{"compound": "Cl on O's site in amorphous Ga-Zn oxide (Ga:Zn = 5:1)", "system": "at an O site originally bonded to Ga at 1.81 Å, Ga at 1.92 Å, Zn at 2.02 Å", "method": "HSE06 (relaxed in HSE06)", "remark": "a learned potential made the glass; not checked against measurements; one site in one model", "reaction energy for filling the oxygen vacancy with ½Cl2 (charge state 0 → +1, Fermi level at the CBM, negative if favorable) [eV]": -0.60, "reaction energy for filling the oxygen vacancy with ½Cl2 (charge state +2 → +1, Fermi level at the CBM, negative if favorable) [eV]": -2.04}
{"compound": "m-HfO2(-111) (bare, then O exchanged for 2 Cl, 1.5/nm²)", "system": "recoil ejection of HfCl from the surface, outward-normal kick to the whole HfCl group incl. shared ligands, 6 Hf-O, 1 Hf-Cl and 1 Cl-Hf bonds to the surface, Hf 2.49 Å below the highest atom, 1.31 nm² cell, 0 K, one trajectory, 24.13 eV recoil, departing fragment = kicked atoms plus ligands that stayed on them, minus any that broke away", "method": "r²SCAN molecular dynamics", "total on-site magnetic moment of the departing fragment's atoms at 96.6 fs [μB]": 0.00, "total on-site magnetic moment of the departing fragment's atoms at 115.99 fs [μB]": 0.00, "total on-site magnetic moment of the departing fragment's atoms at 138.43 fs [μB]": 0.00, "total on-site magnetic moment of the departing fragment's atoms at 164.83 fs [μB]": 0.02, "total on-site magnetic moment of the departing fragment's atoms at 191.07 fs [μB]": 0.05, "total on-site magnetic moment of the departing fragment's atoms at 219.35 fs [μB]": 0.11}
{"compound": "In-Ga-Zn oxide (amorphous, 1:1:2 metal atomic ratio)", "system": "Ga atom (bonded to 4 O; 3.21 Å from the defect) at an O vacancy holding two H (charge +2; as one H on metal and a hydroxyl; the missing O was bonded to 1 Ga and 2 Zn; nearest metals Ga at 1.9 Å, Zn at 2.0 Å, Zn at 2.5 Å, Ga at 3.3 Å and Zn at 3.4 Å)", "method": "HSE06 on r²SCAN geometries", "remark": "such values missed their lab check; a learned potential made the glass", "C_Q (e²qQ/h) of ⁷¹Ga [MHz]": -5.4}
{"compound": "indium zinc oxide (amorphous, 1 In per 3 Zn)", "system": "Zn atom (neighbours O at 1.96, 2.08, 2.09 and 2.22 Å; H at 1.88 Å; nearest metal Zn at 2.96 Å; 1.88 Å from the defect) at an O vacancy holding one H (charge +1; as H on metal; the missing O was bonded to 4 Zn; nearest metals Zn at 1.9 Å, Zn at 2.0 Å, Zn at 2.0 Å, Zn at 3.0 Å and Zn at 3.5 Å)", "method": "r2SCAN meta-GGA", "remark": "not checked against measurements; a learned potential made the glass; without the cell's charged background, about 0.2 eV higher per unit of positive charge; with the core hole its sign may differ", "Zn 1s BE shift (initial state only) vs. mean Zn BE of the defect-free film [eV]": 0.38, "initial-state Zn 1s core-level binding energy shift relative to the same atom in the defect-free structure [eV]": 0.69}
{"compound": "w-AlN", "system": "P dopant on an Al site, q = +2, C3v", "method": "PBEsol at r²SCAN's lattice", "mean separation of the defect's phosphorus atom from 4 neighbouring nitrogen atoms [Å]": 1.695}
{"compound": "bare α-quartz SiO2(0001), closed by siloxane bridges", "system": "band of the symmetric N-C stretch of CH3 bonded to N (mixed with the rock of CH3 bonded to N; Si-N stretch of N bonded to two C and Si; one mode per cell) at the reacting site after the step SiMe3(NMe2) → SiMe3* + NMe2*, 1.4 nm² cell", "method": "GGA-PBEsol", "remark": "not checked against measurements; the product may have lower forms; rough, from few k-points", "in-plane IR intensity per cell (x + y) [km/mol]": 22}
{"compound": "In-Ga-Zn oxide (amorphous, 3:1:1 metal atomic ratio)", "system": "O atom (of a hydroxyl; neighbours Ga at 1.93 Å (which has 5 O), Ga at 2.11 Å (6 O), In at 2.62 Å (6 O); H at 0.982 Å; 0.98 Å from the defect) at interstitial H (charge +1; as a hydroxyl; nearest metals Ga at 2.4 Å, In at 2.6 Å, Ga at 2.6 Å, In at 2.9 Å and In at 2.9 Å), broadening width 1 eV, energies corrected to reproduce the experimental peak in ZnO", "method": "LAK with a full core hole on r²SCAN geometries", "remark": "not checked against measurements; a learned potential made the glass", "O K-edge XANES peak height (absolute cross section, peak 1 of 2) [Mb]": 1.26, "X-ray absorption cross-section σ at the 2nd of 2 O K-edge peaks [Mb]": 0.44}
{"compound": "SiGe (F-43m) with Zn on 6.25% of the Ge sites (1.5×10²¹ cm⁻³)", "system": "ordered alloy, periodic array of neutral dopants, at the undoped r2SCAN lattice, no spin-orbit coupling", "method": "r2SCAN meta-GGA", "remark": "the same calculation in HSE06 missed its lab check", "calculated change in E_g on adding as many holes to the undoped host in jellium [eV]": 0.064, "m*_opt (undoped host + jellium, same hole concentration) [m_e]": 0.394, "bare plasma frequency ω_p of the pristine host at equal hole density in a uniform neutralising background [eV]": 3.20}
{"compound": "diffusion of the Ta vacancy along the Σ7 (21-30) twin boundary in WC-type TaN", "method": "GGA-PBEsol", "remark": "not checked against measurements", "migration energy along [0001] [eV]": 1.23, "migration energy along [4-510] [eV]": 4.23, "migration barrier along the easiest direction, referenced to bulk [eV]": -0.65, "migration barrier in the easiest direction minus the bulk's, plus the segregation energy [eV]": -0.49}
{"compound": "gaseous CrO2H(NMe2)", "system": "name: (dimethylamido)hydridodioxochromium", "method": "ωB97X-D3(BJ)", "Cr–O distance (center to ligand) [Å]": 1.552, "Cr–H distance (center to ligand) [Å]": 1.555, "Cr–N separation [Å]": 1.759, "H–Cr–N valence angle [°]": 101, "H–Cr–O valence angle [°]": 103, "N–Cr–O valence angle [°]": 115}
{"compound": "(2×1)-reconstructed Si(100) surface with one Si–OH and one Si–H per dimer, all Si–OH on the same side of the row", "system": "O atom (in C4H12O4Ti; bonded to C and Ti, and to Si of the surface) of reacted Ti(OMe)4 (turned into C4H13O5Ti (with OH from the slab, on Si)), coverage = 0.85/nm2", "method": "r²SCAN on r²SCAN+rVV10 geometries", "remark": "the surface is metastable, as it has a lower form; other products may be lower", "Bader atomic charge q(O) in the electronic ground state [e]": -1.38, "QTAIM charge of O in the presence of the core hole, including the hole's charge [e]": -0.82, "core-hole-induced increase in the adsorbate's Bader electron count (overestimates CT)": 0.18}
{"compound": "Ru(0001)-(2×2) with 0.25 ML of O in hcp sites", "system": "C atom (bonded to 2 H and 2 C) of intact adsorbed Si(nPr)(OMe)3, coverage = 0.57/nm2", "method": "PBEsol ΔSCF on r²SCAN+rVV10 geometries", "remark": "its lab check passed, but had no case like this", "C 1s core-level binding energy (CLBE, Fermi-level reference, aligned to one measured peak) [eV]": 284.56}
{"compound": "hydroxylated m-ZrO2(-111) slab with 4.5 bridge-bonded OH per nm² of surface", "system": "C atom (in C11H19O2; bonded to O and 2 C; one of 2 alike) of reacted 2,2,6,6-tetramethyl-3,5-heptanedione (enol) (split into C11H19O2 (on Zr) and H (on O)), coverage = 0.56/nm2", "method": "r²SCAN+rVV10", "remark": "other products may be lower", "d(C–O) [Å]": 1.29, "shortest C–C bond length [Å]": 1.39, "maximum C–C bond length [Å]": 1.53, "vertical distance above the highest heavy atom of the adsorbate-free surface [Å]": 2.1}
{"compound": "Al(OH)F(H2O)–OAl(OH)2(H2O) + H2O (aqueous Al–O cleavage, Al2O3 cluster model)", "system": "hydrolysis in pure H₂O, 3 explicit waters in addition to the reactants", "method": "B3LYP-D4/C-PCM", "remark": "this method missed its lab check; the metal has fewer neighbors than in many solids, so may react far more easily than its film; the metal may hold too few waters; ωB97M-V's barriers on metals are below measured ones; forms with a further bridge, which can be much lower, were left out", "increase in Gibbs energy at 25 °C across the pair of points setting the barrier in ωB97M-V [kJ/mol]": 35.9}
{"compound": "4H-SiC", "system": "Si-site vacancy paired with a C antisite on the Si site, minimum-energy configuration at every charge state", "method": "HSE06 hybrid DFT", "remark": "the spin is unsure; not checked against measurements", "formation energy change ΔE_form at the VBM for defect charge -1 and a -1.5% hydrostatic change in cell volume [meV]": -164, "formation energy change ΔE_form at the VBM for defect charge -1 and a +1.5% hydrostatic change in cell volume [meV]": 144, "change in defect formation energy at -2% biaxial strain in the (001) plane for charge state -1, with the Fermi level at the VBM [meV]": -571, "change in defect formation energy at +2% biaxial strain in the (001) plane for charge state -1, with the Fermi level at the VBM [meV]": 191, "strain-induced shift in formation energy for the lowest-energy defect orientation, uniaxial stress along [100], -1% strain, q = -1, E_F = E_VBM [meV]": -160, "strain-induced shift in formation energy for the lowest-energy defect orientation, uniaxial stress along [100], +1% strain, q = -1, E_F = E_VBM [meV]": 26}
{"compound": "WCl5 adsorbed on GaN(0001) with NH2 on 3/4 of the top Ga atoms and NH3 on the remaining 1/4", "system": "undissociated, 0.95 molecules/nm²", "method": "r²SCAN+rVV10", "remark": "not checked against measurements; the slab has an unscreened polarization field; a bond of the surface opens", "E_slab+ads − E_slab − E_ads,free [eV]": -1.00}
{"compound": "Ga3AlP4", "space_group": "P-43m", "system": "interstitial Zn, an ordered alloy, with the pure elements as reservoirs", "method": "rev-vdW-DF2 with HSE06 band edges", "remark": "a lower state may be missing; the guest may have taken a host atom's site; not checked against measurements", "defect formation energy with E_F halfway between the VBM and CBM [eV]": 2.58, "lowest-formation-energy charge state at midgap [e]": 0.00}
{"compound": "In-Ga-Zn oxide (amorphous, 2:1:2 metal atomic ratio)", "system": "O atom (neighbours Ga at 1.87 Å (which has 4 O), Zn at 2.04 Å (4 O), In at 2.14 Å (5 O), In at 2.38 Å (6 O)), quenched, defect-free, sample ID 5, 1 eV broadening applied, energy calibrant: measured ZnO peak", "method": "r²SCAN with half a core hole", "remark": "not checked against measurements; a learned potential made the glass", "O K-edge XANES peak height (absolute cross section, peak 1 of 2) [Mb]": 1.31, "X-ray absorption cross-section σ at the 2nd of 2 O K-edge peaks [Mb]": 1.15}
{"compound": "In-Ga-Zn oxide (amorphous, 3:2:1 metal atomic ratio)", "system": "In atom (bonded to 5 O; to 6 O without the defect; 2.57 Å from the defect) at an O vacancy holding one H (charge +1; as H on metal; the missing O was bonded to 2 In and 2 Ga; nearest metals Ga at 1.8 Å, Ga at 2.1 Å, In at 2.5 Å, In at 2.6 Å and In at 3.6 Å)", "method": "r2SCAN meta-GGA", "remark": "not checked against measurements; a learned potential made the glass; without the cell's charged background, about 0.2 eV higher per unit of positive charge; with the core hole its sign may differ", "In 1s BE shift (initial state only) vs. mean In BE of the defect-free film [eV]": 0.41, "initial-state In 1s core-level binding energy shift relative to the same atom in the defect-free structure [eV]": 0.28}
{"compound": "α-Al2O3", "system": "Zr dopant on an Al site paired with a Mg dopant on an Al site, charge -1, spin 1/2, about C1 symmetry, nucleus: Al with 6 O at 1.84 to 2.01 Å, 3.52 Å from the atom with the most spin", "method": "DD-PBE0 on HSE06 geometries", "quadrupole coupling constant C_Q(²⁷Al) [MHz]": -5.95, "Voronoi spin population of the atom [electrons]": 0.004}
{"compound": "S on N's site with added H near the interface of Si3N4 on the polar faces of GaN", "system": "3.9 Å into the GaN from interface 1, the Ga face, (0001), of GaN against Si3N4", "method": "r2SCAN meta-GGA", "remark": "one site in one model; this method missed its lab check", "N-H bond length, charge state +2 [Å]": 1.013, "ν̃_harm(N-H), charge state +2 [1/cm]": 3504, "N-H stretch wavenumber with anharmonic correction, charge +2 [1/cm]": 3353, "harmonic N-D bond-stretching wavenumber, charge state q = +2 [1/cm]": 2560, "anharmonic N-D stretching frequency, charge state +2 [1/cm]": 2479}
{"compound": "reaction Rh(hfac)(CO)2* → Rh(CO)2* + hfac* on Rh(211) precovered with 4.5 Si per nm²", "system": "1.78 nm² cell, hfac: hexafluoroacetylacetonate", "method": "r²SCAN+rVV10//rev-vdW-DF2", "remark": "the same calculation in rev-vdW-DF2 missed its lab check on clean surfaces' barriers; DFT didn't follow the whole path; the slab's lower magnetic state isn't used; it binds differently on the clean surface; the clean surface's value is doubtful", "change in apparent activation energy relative to the clean surface, both measured from the gas phase [eV]": 0.32}
{"compound": "gallium zinc oxide (amorphous, 1 Ga per 2 Zn)", "system": "Zn atom (neighbours O at 1.97, 2.07 and 2.08 Å; nearest metal Ga at 2.85 Å; 3.69 Å from the defect) with the most spin in its sphere at an O vacancy holding one H (charge 0; as H on metal; the missing O was bonded to 1 Ga and 3 Zn; nearest metals Ga at 1.7 Å, Zn at 2.0 Å, Zn at 2.8 Å, Zn at 3.1 Å and Ga at 3.5 Å)", "method": "HSE06 on r²SCAN geometries", "remark": "a learned potential made the glass; the structure isn't a minimum in HSE06; it may ionize in a larger cell; this form is never the stable one in HSE06", "s-projected atomic spin population (PAW sphere) [electrons]": 0.158, "n_p↑ − n_p↓ within the atomic PAW sphere [electrons]": 0.058, "d component of the site-projected spin magnetisation (PAW sphere) [electrons]": -0.008}
{"compound": "InGaZnO4", "space_group": "P2/m", "system": "Tc dopant on a Ga site, Ga and Zn ordered in rows, charge +1, spin 3/2, about Cs symmetry, nucleus: In with 6 O at 2.15 to 2.32 Å, 3.72 Å from the atom with the most spin", "method": "HSE06 hybrid DFT", "indium-115 quadrupole coupling constant eQV_zz/h [MHz]": 234, "electric field gradient asymmetry parameter": 0.51, "Voronoi spin population of the atom [electrons]": 0.004, "s-projected spin magnetization within the atom's PAW sphere [electrons]": 0.001, "N_p↑ − N_p↓ in the atom's PAW sphere [electrons]": 0.002, "N_d↑ − N_d↓ in the atom's PAW sphere [electrons]": 0.001}